Calculated properties

Crystal, Case, Functional, Remark, ¹⁷O quadrupolar coupling constant C_Q [MHz]
non-crystalline InGaZnO4, "O atom (bonded to 1 In, 1 Ga and 2 Zn; 3.42 Å from the defect) at an O vacancy (charge 0; the missing O was bonded to 1 Ga and 2 Zn; nearest metals Zn at 1.6 Å, Ga at 1.7 Å, Zn at 1.8 Å, Zn at 2.7 Å and Zn at 3.3 Å)", LAK on r²SCAN geometries, such values missed their lab check; a learned potential made the glass, 2.69